Within HSE06, Zn2Eu3Ba (P4mm) is found to have a net magnetization of 3.7 μB per atom.
Within HSE06, RhNiCu (P3m1) is found to have a net magnetization of 0.5 μB per atom.